clean Co(0001), Co atom (in C10H8Co; bonded to 10 C, and to Co of the surface) of reacted CoCp2 (split into C10H8Co (on Co) and 2 × H (on Co)), coverage 1.19 per nm² by r2SCAN+rVV10 (remark: other products may be lower) -> d_min(Co–C) 2.02 Å, longest Co-C bond distance 2.13 Å, distance from Co to the surface Co atom it is bonded to 2.90 Å, vertical distance above the highest heavy atom of the adsorbate-free surface 3.2 Å
RuAl(110) (clean surface), Co atom (bonded to 3 C and N, and to 2 Al and Ru of the surface) of intact adsorbed Co(CO)3(NO), coverage 1.00 per nm² by r2SCAN+rVV10 (remark: at best metastable, as a reacted form is lower) -> d_min(Co–C) 1.77 Å, longest Co-C bond distance 1.93 Å, d(Co–N) 1.92 Å, shortest adsorbate–surface Co–Al distance 2.45 Å, distance from Co to the farthest surface Al atom bonded to it 2.51 Å, cobalt–ruthenium bond distance to the surface 2.57 Å
clean amorphous InGaZnO4 surface, Co atom (bonded to 5 C and Co; one of 2 alike) of intact adsorbed dicobalt hexacarbonyl tert-butylacetylene, coverage 0.86 per nm² by r2SCAN+rVV10 (remark: one small patch, and a learned potential made the glass) -> d_min(Co–C) 1.76 Å, longest Co-C bond distance 1.97 Å, r(Co-Co) 2.45 Å, vertical distance above the highest heavy atom of the adsorbate-free surface 2.2 Å
NiAl(110) (clean surface), Co atom (bonded to 7 C, and to Al of the surface) of intact adsorbed CoCp(CO)2, coverage 1.08 per nm² by r2SCAN+rVV10 -> d_min(Co–C) 1.89 Å, longest Co-C bond distance 2.16 Å, cobalt–aluminum bond distance to the surface 2.48 Å, vertical distance above the highest heavy atom of the adsorbate-free surface 2.1 Å